Relaxed structures from a DFT study of C on O's site next to Sr on Hf's site in HfO2 (Pca21); at a 3-fold site of O

They can include metastable forms, forms that only their symmetry keeps from distorting, and reference structures, such as a clean host or a free molecule. Many lattices were held, and may come from another functional. Learned potentials proposed many of the starting structures, and made any amorphous part.

A supercell with the defect (1 C, 31 Hf, 63 O and 1 Sr atoms, charge +1, net moment 1 μB), relaxed in r2SCAN:
96
Lattice="10.4922 0 0 0 5.0301 10.1176 5.2461 -10.0602 0" pbc="T T T"
Hf 5.404 -8.92 0.015
Hf 13.301 -6.205 0.008
O 11.869 -5.029 1.215
O 1.556 -0.029 1.16
O 9.164 0.234 1.176
O 6.633 -5.273 1.268
O 4.05 -4.85 1.272
O 6.664 -0.277 1.268
O 4.084 0.186 1.262
O 9.261 -4.703 1.359
C 9.727 -3.385 1.58
O 8.642 -2.521 1.65
O 5.922 -7.916 1.84
O 11.213 -7.898 1.812
O 8.589 -7.105 1.789
O 5.903 -2.89 1.836
O 3.151 -2.169 1.797
O 13.765 -7.154 1.863
Hf 5.053 -6.264 2.542
Hf 5.069 -1.156 2.52
Hf 7.745 1.107 2.518
Hf 2.492 1.223 2.535
Hf 10.353 -6.252 2.579
Hf 13.054 -3.947 2.575
Sr 10.55 -1.272 2.577
Hf 7.489 -3.974 2.666
O 6.372 -5.227 3.842
O 11.736 -5.236 3.77
O 3.831 -4.856 3.817
O 9.047 -4.858 3.819
O 6.477 -0.222 3.771
O 3.914 0.221 3.775
O 1.41 -0.029 3.877
O 9.075 0.239 3.856
O 12.287 -2.791 4.177
O 7.151 -7.79 4.333
O 9.805 -7.193 4.342
O 4.472 -2.196 4.29
O 7.152 2.147 4.347
O 15.029 -7.191 4.381
O 7.1 -2.846 4.359
O 9.709 -2.205 4.669
Hf 2.786 -1.14 5.014
Hf 5.441 1.152 5.042
Hf 13.271 -6.25 5.076
Hf 8.044 -6.201 5.108
Hf 10.646 -3.885 5.081
Hf 5.367 -3.827 5.11
Hf 8.049 -1.144 5.092
Hf 10.664 1.161 5.058
O 6.635 -5.219 6.319
O 11.89 -5.235 6.315
O 14.49 -4.84 6.307
O 6.609 -0.194 6.328
O 11.87 -0.226 6.314
O 4.004 0.193 6.302
O 9.265 -4.827 6.355
O 9.254 0.213 6.352
O 3.324 -2.17 6.837
O 5.917 -2.875 6.898
O 11.197 -2.912 6.906
O 0.703 2.118 6.93
O 5.945 2.164 6.869
O 3.337 2.867 6.892
O 8.564 2.87 6.888
O 8.493 -2.107 7.014
Hf 15.579 -6.19 7.549
Hf 10.311 -1.216 7.538
Hf 2.492 1.13 7.535
Hf 10.338 -6.203 7.594
Hf 7.69 -3.861 7.594
Hf 12.956 -3.85 7.573
Hf 5.064 -1.171 7.596
Hf 7.684 1.174 7.584
O 6.479 -5.233 8.826
O 11.747 -5.227 8.841
O 14.37 -4.825 8.79
O 11.804 -0.303 8.777
O 6.484 -0.197 8.849
O 9.122 -4.795 8.852
O 3.868 0.214 8.853
O 9.117 0.195 8.857
O 7.151 -2.859 9.399
O 12.455 -2.895 9.434
O 4.547 -2.148 9.424
O 9.821 -2.139 9.441
O 1.939 2.173 9.376
O 7.17 2.168 9.391
O 4.574 2.886 9.424
O 9.805 2.904 9.358
Hf 10.738 1.162 9.81
Hf 8.051 3.92 10.026
Hf 10.694 -3.85 10.112
Hf 8.015 -1.219 10.059
Hf 5.435 1.172 10.104
Hf 2.824 3.906 10.079

A supercell with the defect (1 C, 31 Hf, 63 O and 1 Sr atoms, charge +1, net moment 1 μB), relaxed in HSE06:
96
Lattice="10.4922 0 0 0 5.0301 10.1176 5.2461 -10.0602 0" pbc="T T T"
Hf 5.404 -8.916 0.023
Hf 10.694 -8.875 0.002
Hf 13.302 -6.206 0.012
O 11.886 -5.014 1.213
O 1.561 -0.025 1.163
O 9.168 0.228 1.176
O 6.645 -5.263 1.272
O 4.061 -4.859 1.277
O 6.673 -0.264 1.272
O 4.094 0.174 1.264
O 9.276 -4.701 1.377
C 9.728 -3.39 1.572
O 8.651 -2.538 1.647
O 5.931 -7.906 1.826
O 11.22 -7.886 1.802
O 8.598 -7.114 1.778
O 5.911 -2.879 1.826
O 3.156 -2.181 1.784
O 13.776 -7.164 1.851
Hf 5.053 -6.268 2.548
Hf 5.073 -1.157 2.528
Hf 7.748 1.111 2.524
Hf 2.489 1.225 2.542
Hf 10.349 -6.26 2.595
Hf 13.055 -3.945 2.582
Sr 10.545 -1.272 2.584
Hf 7.486 -3.971 2.677
O 6.356 -5.212 3.843
O 11.722 -5.226 3.771
O 3.816 -4.867 3.821
O 9.03 -4.874 3.827
O 6.47 -0.213 3.775
O 3.907 0.211 3.778
O 1.404 -0.021 3.882
O 9.065 0.233 3.864
O 12.28 -2.784 4.169
O 12.387 -7.902 4.334
O 7.142 -7.777 4.316
O 9.796 -7.207 4.333
O 4.461 -2.206 4.278
O 15.02 -7.202 4.368
O 7.086 -2.836 4.351
O 9.691 -2.224 4.65
Hf 2.784 -1.141 5.016
Hf 5.444 1.152 5.049
Hf 13.271 -6.255 5.083
Hf 8.042 -6.207 5.118
Hf 10.644 -3.881 5.086
Hf 5.363 -3.821 5.118
Hf 8.053 -1.15 5.099
Hf 10.665 1.164 5.065
O 6.647 -5.209 6.323
O 11.902 -5.226 6.319
O 14.503 -4.85 6.311
O 6.621 -0.183 6.332
O 11.882 -0.217 6.317
O 4.013 0.183 6.307
O 9.277 -4.839 6.359
O 9.268 0.199 6.358
O 3.334 -2.18 6.824
O 5.927 -2.865 6.889
O 11.206 -2.9 6.89
O 0.716 2.132 6.912
O 5.957 2.173 6.859
O 3.35 2.855 6.88
O 8.577 2.857 6.874
O 8.505 -2.118 7.005
Hf 10.314 -1.221 7.548
Hf 2.496 1.131 7.539
Hf 10.341 -6.207 7.6
Hf 15.582 -6.192 7.555
Hf 7.692 -3.859 7.601
Hf 12.957 -3.845 7.577
Hf 5.066 -1.174 7.603
Hf 7.687 1.177 7.592
O 6.471 -5.222 8.831
O 11.74 -5.219 8.846
O 14.358 -4.835 8.791
O 11.798 -0.293 8.779
O 9.115 -4.805 8.855
O 6.477 -0.19 8.853
O 3.862 0.205 8.857
O 9.113 0.19 8.867
O 9.796 2.897 9.345
O 12.445 -2.884 9.421
O 7.145 -2.849 9.39
O 4.539 -2.157 9.413
O 9.812 -2.148 9.43
O 1.928 2.185 9.362
O 7.161 2.179 9.379
O 4.565 2.875 9.412
Hf 10.74 1.167 9.811
Hf 8.048 3.922 10.029
Hf 8.013 -1.223 10.066
Hf 5.436 1.175 10.112
Hf 2.826 3.904 10.086

A supercell with the defect (1 C, 31 Hf, 63 O and 1 Sr atoms, charge +1, net moment 1 μB), relaxed in PBEsol:
96
Lattice="10.4922 0 0 0 5.0301 10.1176 5.2461 -10.0602 0" pbc="T T T"
Hf 5.405 -8.923 0.015
Hf 13.303 -6.204 0.007
O 11.864 -5.029 1.217
O 1.552 -0.035 1.166
O 9.163 0.23 1.182
O 6.63 -5.277 1.272
O 4.049 -4.849 1.276
O 6.661 -0.277 1.271
O 4.08 0.192 1.267
O 9.26 -4.7 1.373
C 9.723 -3.383 1.571
O 8.646 -2.522 1.644
O 5.923 -7.918 1.836
O 11.214 -7.899 1.81
O 8.59 -7.1 1.787
O 5.907 -2.891 1.835
O 3.161 -2.168 1.795
O 13.765 -7.154 1.862
Hf 5.052 -6.263 2.538
Hf 5.064 -1.157 2.518
Hf 7.742 1.105 2.517
Hf 2.491 1.224 2.532
Hf 10.354 -6.251 2.577
Hf 13.05 -3.946 2.573
Sr 10.543 -1.271 2.584
Hf 7.487 -3.977 2.668
O 6.372 -5.23 3.849
O 11.741 -5.239 3.775
O 3.831 -4.854 3.82
O 9.05 -4.856 3.827
O 6.477 -0.224 3.775
O 3.913 0.221 3.779
O 1.409 -0.03 3.879
O 9.075 0.239 3.862
O 12.288 -2.79 4.174
O 7.148 -7.79 4.329
O 9.805 -7.192 4.339
O 4.472 -2.194 4.288
O 7.153 2.144 4.344
O 15.029 -7.189 4.379
O 7.099 -2.846 4.36
O 9.707 -2.203 4.67
Hf 2.788 -1.14 5.012
Hf 5.443 1.151 5.04
Hf 8.046 -6.201 5.107
Hf 13.272 -6.249 5.073
Hf 10.648 -3.887 5.076
Hf 5.367 -3.826 5.109
Hf 8.049 -1.141 5.094
Hf 10.665 1.161 5.057
O 6.634 -5.22 6.324
O 11.888 -5.234 6.319
O 14.488 -4.838 6.311
O 6.607 -0.194 6.334
O 11.869 -0.226 6.317
O 4.005 0.193 6.306
O 9.264 -4.824 6.36
O 9.253 0.216 6.357
O 3.324 -2.167 6.835
O 5.917 -2.877 6.897
O 11.197 -2.911 6.901
O 0.703 2.116 6.93
O 5.946 2.164 6.865
O 3.339 2.867 6.888
O 8.565 2.873 6.887
O 8.491 -2.103 7.015
Hf 15.577 -6.189 7.547
Hf 10.31 -1.214 7.538
Hf 2.492 1.127 7.532
Hf 10.336 -6.202 7.591
Hf 7.688 -3.862 7.592
Hf 12.954 -3.848 7.57
Hf 5.063 -1.17 7.596
Hf 7.683 1.175 7.585
O 6.48 -5.235 8.832
O 11.748 -5.227 8.843
O 14.372 -4.822 8.793
O 11.809 -0.31 8.779
O 9.123 -4.793 8.856
O 6.484 -0.197 8.854
O 3.869 0.215 8.859
O 9.117 0.197 8.863
O 7.15 -2.863 9.397
O 12.456 -2.898 9.432
O 4.547 -2.147 9.423
O 9.821 -2.138 9.437
O 1.944 2.174 9.369
O 7.17 2.169 9.39
O 4.576 2.889 9.422
O 9.803 2.908 9.359
Hf 10.744 1.167 9.804
Hf 8.051 3.926 10.023
Hf 10.695 -3.85 10.11
Hf 8.016 -1.221 10.056
Hf 5.437 1.173 10.104
Hf 2.825 3.908 10.078

A supercell with the defect (1 C, 31 Hf, 63 O and 1 Sr atoms, charge +1, net moment 1 μB), relaxed in RPBE:
96
Lattice="10.4922 0 0 0 5.0301 10.1176 5.2461 -10.0602 0" pbc="T T T"
Hf 5.401 -8.925 0.01
Hf 13.3 -6.203 0.001
O 11.842 -5.049 1.214
O 1.54 -0.042 1.158
O 9.162 0.23 1.18
O 6.616 -5.287 1.26
O 4.033 -4.834 1.261
O 9.25 -4.691 1.346
O 6.654 -0.295 1.261
O 4.067 0.205 1.258
C 9.734 -3.378 1.588
O 8.651 -2.503 1.67
O 11.199 -7.919 1.832
O 8.572 -7.083 1.808
O 3.136 -2.148 1.817
O 5.904 -7.933 1.861
O 13.743 -7.137 1.883
O 5.892 -2.904 1.852
Hf 5.048 -6.259 2.53
Hf 5.06 -1.155 2.509
Hf 7.746 1.101 2.511
Hf 2.491 1.223 2.524
Hf 10.359 -6.246 2.561
Hf 13.041 -3.945 2.559
Sr 10.565 -1.285 2.568
Hf 7.489 -3.98 2.654
O 6.39 -5.252 3.839
O 11.751 -5.25 3.766
O 3.843 -4.835 3.806
O 9.066 -4.838 3.812
O 6.488 -0.239 3.763
O 3.922 0.235 3.769
O 9.094 0.24 3.839
O 1.414 -0.043 3.863
O 12.294 -2.803 4.186
O 4.489 -2.178 4.307
O 7.166 -7.815 4.36
O 9.823 -7.171 4.36
O 15.043 -7.172 4.4
O 7.122 -2.863 4.373
O 7.172 2.124 4.369
O 9.739 -2.171 4.698
Hf 2.786 -1.14 5.008
Hf 5.439 1.151 5.032
Hf 10.662 1.156 5.045
Hf 8.047 -6.197 5.096
Hf 13.27 -6.245 5.064
Hf 10.643 -3.886 5.071
Hf 5.37 -3.83 5.1
Hf 8.048 -1.138 5.083
O 6.62 -5.233 6.313
O 11.871 -5.246 6.306
O 9.246 -4.809 6.349
O 14.472 -4.824 6.298
O 6.592 -0.209 6.321
O 11.852 -0.239 6.305
O 3.991 0.206 6.294
O 9.235 0.235 6.342
O 5.898 -2.893 6.912
O 11.178 -2.932 6.933
O 3.304 -2.151 6.854
O 5.923 2.146 6.889
O 3.317 2.888 6.912
O 8.542 2.894 6.911
O 8.47 -2.086 7.034
O 11.172 2.097 6.958
Hf 15.575 -6.19 7.539
Hf 10.306 -1.212 7.527
Hf 2.487 1.13 7.526
Hf 10.333 -6.198 7.585
Hf 7.686 -3.863 7.584
Hf 12.953 -3.852 7.566
Hf 5.06 -1.168 7.588
Hf 7.68 1.173 7.575
O 6.491 -5.249 8.82
O 11.758 -5.24 8.832
O 9.134 -4.779 8.846
O 14.385 -4.808 8.786
O 11.814 -0.319 8.772
O 6.491 -0.209 8.842
O 3.878 0.228 8.846
O 9.121 0.204 8.847
O 7.163 -2.878 9.416
O 4.561 -2.131 9.444
O 1.962 2.154 9.4
O 7.188 2.151 9.412
O 4.591 2.907 9.444
O 9.824 2.924 9.379
O 12.472 -2.915 9.455
O 9.838 -2.119 9.463
Hf 10.739 1.164 9.804
Hf 8.015 -1.22 10.049
Hf 8.055 3.92 10.02
Hf 10.695 -3.853 10.104
Hf 5.435 1.172 10.094
Hf 2.821 3.91 10.07
